DFT-r2SCAN run on amorphous multicomponent oxide with In, Ga and Zn cations in a mole ratio of 5:1:6, In atom (bonded to 5 O; 3.10 Å from the defect) at interstitial H (charge -1; as a hydroxyl; nearest metals In at 2.6 Å, Zn at 2.6 Å, In at 2.7 Å, Zn at 2.7 Å and In at 2.8 Å) (remark: such values missed their lab check, which had only other elements; a learned potential made the glass; the structure isn't a minimum in HSE06; it may ionize in a larger cell; metals trap two of the electrons, and in HSE06 such forms are almost never as stable as charge +1) finished: C_Q (e²qQ/h) of ¹¹⁵In = 175 MHz, EFG asymmetry parameter η = 0.14
LAK on r²SCAN geometries run on amorphous multicomponent oxide with In, Ga and Zn cations in a mole ratio of 2:1:1, In atom (bonded to 5 O; 3.97 Å from the defect) at an O vacancy holding one H (charge -1; as H on metal; the missing O was bonded to 1 In, 1 Ga and 2 Zn; nearest metals In at 1.8 Å, Zn at 2.0 Å, Zn at 2.3 Å, Ga at 2.7 Å and Ga at 3.5 Å) (remark: such values missed their lab check, which had only other elements; a learned potential made the glass; it may ionize in a larger cell; metals trap two of the electrons, and in HSE06 such forms are almost never as stable as charge +1) finished: C_Q (e²qQ/h) of ¹¹⁵In = -282 MHz
DFT-r2SCAN run on amorphous indium-zinc oxide (5:1 In:Zn), In atom (bonded to 4 O; 3.71 Å from the defect) at an O vacancy holding one H (charge +1; as H on metal; the missing O was bonded to 3 In; nearest metals In at 2.1 Å, In at 2.3 Å, In at 2.5 Å, In at 3.1 Å and In at 3.2 Å) (remark: such values missed their lab check, which had only other elements; a learned potential made the glass) finished: C_Q (e²qQ/h) of ¹¹⁵In = -144 MHz, EFG asymmetry parameter η = 0.88
LAK on r²SCAN geometries run on amorphous-phase In2O3, In atom (bonded to 5 O; 2.73 Å from the defect) at interstitial H (charge +1; as a hydroxyl; nearest metals In at 2.5 Å, In at 2.6 Å, In at 2.7 Å, In at 2.7 Å and In at 2.7 Å) (remark: such values missed their lab check, which had only other elements; a learned potential made the glass) finished: C_Q (e²qQ/h) of ¹¹⁵In = 174 MHz